Within GGA-PBEsol, Sb_3 cluster on low-cristobalite SiO2(101) with 4.9 single silanol groups per square nanometre (best structure from the search, no reaction with the substrate) (remark: the same calculation in r2SCAN+rVV10 missed its lab check; the flat form isn't level) is found to have an energy per atom to break the cluster up completely into isolated adatoms on the surface of 2.07 eV, a reaction energy for cluster(N) → cluster(N−1) + isolated adatom, all adsorbed of 2.63 eV and a mean adsorption energy per atom relative to free atoms (positive = exothermic) of 2.11 eV.